At the DFT (LDA) level, a neutral Al vacancy in Al2Se5 in C2/m (42-atom cell) (remark: doubtful) shows a total magnetization of the cell of 0.000 μ_B and a maximum spin magnetic moment on a single atom of 0.000 μ_B.
At the rVV10 level, trigonal In2ZrF6 in No. 164 shows an E_form of -2.96 eV atom⁻¹.
At the DFT (LDA) level, a neutral carbon vacancy (site 2 of 6) in monoclinic TiSi2C3 in No. 8 (48-atom supercell, referenced to the pure elements) (remark: doubtful: it includes the strain energy of another functional's geometry) shows an E_f of 2.58 eV.
At the r2SCAN+rVV10 level, tetragonal Co2HfSi2 in No. 139 shows a density of states within about 0.4 eV of the Fermi energy of 0.466 states/eV per atom.
At the DFT-PBEsol level, tetragonal SnGe2 in No. 141 shows a density of states within about 0.4 eV of the Fermi energy of 0.100 states/eV per atom.
At the DFT-HSE06 level, a neutral sulfur vacancy (site 8 of 8) in trigonal ZrWMo2S8 in No. 156 (supercell size: 36 atoms) shows a density of states within about 0.4 eV of the Fermi energy of 0.141 states/eV per atom.
According to optB88-vdW, a tungsten atom occupying a scandium lattice site in tetragonal ScZrTe in No. 129 (1/8 substitution) (remark: doubtful: it includes the strain energy of another functional's geometry) has a ΔE_sub of 3.68 eV.
According to HSEsol, the (100) surface plane of tetragonal RhNi3 in No. 139 (3.5 Å thick film) (remark: doubtful: the cells may be in different spin or electronic states, so their differences needn't come from the stated change) has a density of states within about 0.2 eV of the Fermi energy of 0.361 states/eV per atom, a spin polarization ratio near the Fermi energy of -31.42 % and a maximum spin magnetic moment on a single atom of 1.145 μ_B.
At the MACE-MPA-0 (machine-learned potential) level, a germanium atom occupying a gallium lattice site in hexagonal Hf5GaSb3 in No. 193 (1/4 substitution) shows a ΔE_sub of -0.20 eV.
According to BEEF-vdW, an antimony atom occupying a lead lattice site in orthorhombic BaPbHf2O6 in No. 38 (1/4 substitution) has a total magnetization of the cell of 1.001 μ_B and a maximum spin magnetic moment on a single atom of 0.329 μ_B.
According to DFT-HSE06, the (010) surface of CuFe2S3 in Pnma (4.8 Å film) (remark: doubtful) has a calculated electronic band gap of 0.48 eV.
At the BEEF-vdW level, CsCrVCl6 in P312 shows a magnetic moment per atom of 0.67 μ_B/atom.